Calculated properties

At the LDA (VWN) level, TlI in Fm-3m shows a calculated smallest direct gap of 1.835 eV. Experiment gives TlI (Cmcm) a band gap of 2.79 eV.
According to rev-vdW-DF2, hcp Zn has an ab-plane ρ × λ of 10.19 10⁻¹⁶ Ω m² and an out-of-plane (c-axis) ρλ product of 7.836 10⁻¹⁶ Ω m².
According to MACE-MPA-0 (machine-learned potential), LaIr3Ge2 in P6/mmm (+3% axial strain along [1-100] at fixed cross-section) (remark: without LO-TO splitting) has a highest-frequency Γ mode without LO–TO splitting of 215 cm^-1.
At the PBEsol level, YN in P-6m2 shows an E − E_rocksalt of 473.0 meV per atom.